Calculated properties

With optPBE-vdW, we obtain for a neutral Si-on-Fe antisite in Mn3Fe8Si5 (space group Pm-3m) (32-atom cell, from the pure elements) (remark: doubtful: it includes the strain energy of another functional's geometry) a formation energy E_f of 2.3 eV.
Calculations on a neutral Ru antisite on the Nb site in Al3 Nb2 Ru6 Ti1 (space group I4/mmm) (24-atom simulation cell, with respect to the elemental phases) with DFT-PBEsol yield a formation energy E_f of 2.2 eV.
With OFR2, we obtain for a neutral As vacancy (site 3 of 3) in Ga3As2Sb (space group P-4m2) (24-atom cell, from the pure elements) (remark: doubtful: it includes the strain energy of another functional's geometry) a formation energy E_f of 3.1 eV.
With DFT-HSE06, we obtain for a neutral vacancy on the Sc sublattice in Ba1 Hf1 O6 Sc2 (space group Pmc21) (40-atom simulation cell, with respect to the elemental phases) (remark: doubtful: it includes the strain energy of another functional's geometry) a formation energy E_f of 13.0 eV.